Formula; Space group; Functional; Remark; Result
K₃WO₅ (potassium tungsten oxide); No. 36; r²SCAN+U; the magnetic order is undecided; "maximum local moment m_max 0.94 μ_B; μ_0M_s 0.06 T; FM stabilisation energy against the most favourable competing order 0.0 meV per magnetic atom"
CrRhO₃ (chromium rhodium oxide); No. 33; HSE; -; "maximum local moment m_max 2.42 μ_B; μ_0M_s 0.72 T; FM stabilisation energy against the most favourable competing order 2 meV per magnetic atom"
Fe₂₀Ge₃B₆; No. 225; r²SCAN; -; "maximum local moment m_max 2.66 μ_B; μ_0M_s 1.83 T; magnitude of the spin polarization at the Fermi level 58 %; FM stabilisation energy against the most favourable competing order 131 meV per magnetic atom"
Ti₂AgC (titanium silver carbide); No. 129; r²SCAN; -; "maximum local moment m_max 0.55 μ_B; μ_0M_s 0.00 T; magnitude of the spin polarization at the Fermi level 0.00 %; FM stabilisation energy against the most favourable competing order -19.6 meV per magnetic atom"
ZrNi₈Zn₅Ga₂Al₂; No. 38; r²SCAN; the magnetic order is undecided; "maximum local moment m_max 0.37 μ_B; μ_0M_s 0.05 T; magnitude of the spin polarization at the Fermi level 4 %; FM stabilisation energy against the most favourable competing order 0.0 meV per magnetic atom"
Fe5AlSb2; I4/mmm; r²SCAN; the magnetic order is undecided; "maximum local moment m_max 2.57 μ_B; μ_0M_s 1.05 T; magnitude of the spin polarization at the Fermi level 30 %; FM stabilisation energy against the most favourable competing order 4 meV per magnetic atom"
Sm₃Fe₄Ge₁₃ (samarium iron germanide); No. 131; r²SCAN; 4f moments left out; "maximum local moment m_max 1.34 μ_B; μ_0M_s 0.00 T; magnitude of the spin polarization at the Fermi level 0.00 %; FM stabilisation energy against the most favourable competing order -25 meV per magnetic atom"
Hf₅CuAu₃ intermetallic; No. 107; r²SCAN; the magnetic order is undecided; "maximum local moment m_max 0.27 μ_B; μ_0M_s 0.00 T; magnitude of the spin polarization at the Fermi level 0.00 %; FM stabilisation energy against the most favourable competing order -2 meV per magnetic atom"